Computed values

Co2NiCu4 (space group P1), on the lattice of Co2PtCu4
functional: r2SCAN
magnetic moment per atom: 0.60 μB/atom

Ba2CaO3 (space group No. 164)
functional: SevenNet-0+D3(BJ) (machine-learned potential)
stiffness matrix element C44: 40.35 GPa
Hill-averaged Poisson ratio: 0.289
aggregate compressional wave velocity VP: 4.720 km/s
shear sound speed (polycrystalline): 2.570 km/s
Debye characteristic temperature from elastic data: 321.9 K

ScIr2Ga4 (space group No. 166)
functional: optB88-vdW
theoretical energy gap: 0.00 eV

Ca2HgO3 (space group No. 164)
functional: r2SCAN
remark: without LO-TO splitting
highest-frequency Γ mode without LO–TO splitting: 475 cm-1